crystal  space group  method  result
trigonal Ba$_{3}$Mn$_{2}$MoO$_{9}$  P$\bar{3}$m1  hybrid DFT (HSE06)  calculated band gap in one spin channel 3.33 eV
orthorhombic Ni$_{2}$CoO$_{2}$(BO$_{3}$)  Pbam  r2SCAN+U  Bader partial charge averaged over Ni sites 1.35 e; Bader partial charge averaged over Co sites 1.55 e; Bader partial charge averaged over B sites 2.41 e; Bader partial charge averaged over O sites -1.33 e
monoclinic Na$_{2}$Sc$_{2}$ZrS$_{6}$  C2/m  r2SCAN shifted to the HSE06 gap  n(589 nm, E ⊥ ab) 2.38; RI at 589 nm (along a) 2.72; refractive index for 589 nm light polarised parallel to the b-axis 2.73
trigonal Li$_{2}$PaF$_{6}$  P$\bar{3}$1m  DFT (r2SCAN)  m$_{e}$* 41.00 m_0